DFT results

formula & symmetry & system & functional & remark & result \\
\hline
Mo8 Ta3 & C2/m, monoclinic & (110)-oriented surface, 8.3 Å film & SG4 & - & electron work function 4.0 eV \\
Al1 Co4 W1 & P$\bar{3}$m1, trigonal & (10$\bar{1}$0)-oriented surface, 4.0 Å film & r2SCAN & - & average nearest-neighbor distance 2.384 Å; z$_{max}$ − z$_{min}$ of the slab's atomic positions 2.714 Å; shortest interatomic distance 2.280 Å \\
Cr1 Ti2 Zn1 & P4/mmm, tetragonal & (110)-oriented surface, 8.7 Å film & TM & doubtful: it includes the strain energy of another functional's geometry & surface formation energy 2.5 J/m2 \\
Hf2 N4 Nb1 V1 & Cm, monoclinic & (010)-oriented surface, 4.7 Å film & r2SCAN & - & density of electronic states g(E) within roughly 0.2 eV on either side of the Fermi level 0.487 states/eV per atom \\
Cd2 Hg1 S1 Se2 & P3m1, trigonal & (11$\bar{2}$0)-oriented surface, 4.3 Å film & HISS & - & calculated E$_{gap}$ 2.8 eV \\
Rh3 Sc2 Y1 & P4/mmm, tetragonal & gold substitutional on rhodium (AuRh) (13-fold site), 1 in 12 & LDA & - & density of electronic states g(E) within roughly 0.4 eV on either side of the Fermi level 0.515 states/eV per atom \\
Ba2TiO4 & P21/c & Fe substituting for Ti, 1 in 4 & HSE06 & - & calculated widest DOS gap near the Fermi level E$_{F}$ 2.473 eV; calculated E$_{LUMO}$ − E$_{HOMO}$ 2.473 eV; net spin magnetisation per cell 4 μB; maximum site-projected spin moment 3.078 μB \\
rock-salt InN & - & cobalt substitutional on indium (CoIn), 1 in 16 & r2SCAN & - & a-axis lattice constant 4.627 Å; ⟨d$_{NN}$⟩ (dopant site, 6-fold coordination) 2.179 Å; change in average atomic volume -2.216 % \\
Ir1 Rh5 Ti2 & I4/mmm, tetragonal & - & RPA@r2SCAN & - & enthalpy of formation -0.7 eV atom⁻¹ \\
As1 Mn1 Nb1 & P$\bar{6}$2m, hexagonal & (10$\bar{1}$0)-oriented surface, 5.6 Å film & HSE06 & not the ground state & density of electronic states g(E) within roughly 0.2 eV on either side of the Fermi level 0.319 states/eV per atom; near-E$_{F}$ spin polarization 4.62 %; maximum site-projected spin moment 3.975 μB \\
Cs2 F5 Mo1 O1 & - & (100)-oriented slab, about 10 Å thick ({110} on the underlying cubic axes), with Cl for the outermost F & HSE06 & - & ionization energy 6.6 eV \\
Nb1 Se4 Ti1 & C2/m, monoclinic & - & PBEsol & - & density of electronic states g(E) within roughly 0.4 eV on either side of the Fermi level 0.473 states/eV per atom \\
Al1 Cl6 In1 & C2, monoclinic & 2D slab, 1 layer & r2SCAN+rVV10 & - & ionization energy 8.3 eV \\
SrZrPd2 & P4/mmm & neutral Pd vacancy, 32-atom cell & PBEsol & - & density of electronic states g(E) within roughly 0.4 eV on either side of the Fermi level 0.648 states/eV per atom \\
Ba1 Bi2 Ca1 Li2 & C2/m, monoclinic & - & PBEsol & - & bulk elastic modulus 33 GPa \\
Ga1 Hf1 Rh2 & P4/mmm, tetragonal & neutral antisite hafnium on the rhodium sublattice (HfRh), 32-atom cell & r2SCAN & - & density of electronic states g(E) within roughly 0.4 eV on either side of the Fermi level 0.445 states/eV per atom \\
Br2 Fe1 H4 O2 & C2/m, monoclinic & - & HSE06 & - & calculated E$_{LUMO}$ − E$_{HOMO}$ 3.404 eV; maximum site-projected spin moment 3.567 μB \\
O3 Sn2 & C2/m, monoclinic & - & r2SCAN+D3(BJ)-ATM & - & average electron effective mass 0.36 mₑ \\
Ir3 Mg1 Sb4 Sr2 & P$\bar{4}$m2, tetragonal & neutral antimony monovacancy (VSb) (site 1 of 3), 30-atom cell, from the pure elements & rMS-RPBEl & doubtful: it includes the strain energy of another functional's geometry & defect formation enthalpy ΔH$_{f}$ 2.7 eV \\
Y3RhPd2In2Sn & Amm2 & - & PBEsol & - & density of electronic states g(E) within roughly 0.2 eV on either side of the Fermi level 0.679 states/eV per atom; isotropic shear modulus μ (Hill approximation) 37.72 GPa; VRH-averaged elastic modulus E 100.9 GPa; ν$_{H}$ 0.338; polycrystalline longitudinal elastic wave velocity v$_{l}$ 4.331 km/s; v$_{t}$ (polycrystal) 2.143 km/s \\
Ge3 O8 Sn1 & C2/m, monoclinic & - & HSE06 & - & a-axis lattice constant 8.952 Å; lattice parameter b 5.905 Å; c-axis length 4.504 Å \\
Au1 P1 Sr1 & P6$_{3}$/mmc, hexagonal & cadmium substitutional on gold (CdAu), 1 in 8 & mBEEF & doubtful: it includes the strain energy of another functional's geometry & substitution energy 1.5 eV \\
Ga2 Ge1 Rh2 & P$\bar{3}$m1, trigonal & (10$\bar{1}$0)-oriented surface, 3.6 Å film & AM05 & - & electron work function 4.2 eV \\
Ga1 Mo6 Si1 & Pm$\bar{3}$, cubic & tungsten substitutional on molybdenum (WMo), 1 in 24 & mBEEF & doubtful: it includes the strain energy of another functional's geometry & substitution energy 0.3 eV \\